[r2SCAN] wurtzite zinc telluride (P6_3mc), -1% uniaxial deformation along [11-20]: orientationally averaged effective hole mass (harmonic average) = 0.298 m_e, strain energy = 0.637 meV/atom, uniaxial stress (tension positive) = -0.692 GPa [lab value: unstrained ZnTe (zincblende, F-43m): hole mass 0.65 m_e (300 K)]
[PBEsol] GaBP2 (R3m) (remark: doubtful: the gap is so narrow that the bands may be inverted): orientationally averaged effective hole mass (harmonic average) = 0.272 m_e
[r2SCAN] ZnIn4P4Se (R3m), biaxially strained by +1.6% in the (0001) plane: orientationally averaged effective hole mass (harmonic average) = 0.193 m_e, strain energy = 5.486 meV/atom, average in-plane stress (tensile positive) = 2.167 GPa
[r2SCAN] Y3Al3Ta2O14 (C2): orientationally averaged effective hole mass (harmonic average) = 2.525 m_e
[r2SCAN+rVV10] Zr2PtS2Se4 (P3m1): orientationally averaged effective hole mass (harmonic average) = 0.301 m_e
[r2SCAN+D3(BJ)] 2H-tin disulfide (P-3m1), sheared by +2.4% between the [1-100] and [11-20] axes: orientationally averaged effective hole mass (harmonic average) = 1.176 m_e, strain energy = 2.075 meV/atom, τ_shear = 1.206 GPa
[r2SCAN] Y2ScInN4 (Pmm2): orientationally averaged effective hole mass (harmonic average) = 0.418 m_e
[r2SCAN] CsHgN3O6 (R3), -1.5% biaxial strain in the (0001) plane (remark: doubtful): orientationally averaged effective hole mass (harmonic average) = 1.335 m_e
[r2SCAN+D3(BJ)] CH3F2NOS (P-1), at 0.5 GPa (remark: doubtful: two programs disagree under rVV10): orientationally averaged effective hole mass (harmonic average) = 6.096 m_e
[r2SCAN] SrCa5Se6 (C2/m): orientationally averaged effective hole mass (harmonic average) = 0.435 m_e
[GLLB-SC] KTlI2 (R-3m), at 2 GPa: orientationally averaged effective hole mass (harmonic average) = 0.898 m_e
[rVV10] C2Cl4N3P (Cmcm): orientationally averaged effective hole mass (harmonic average) = 1.681 m_e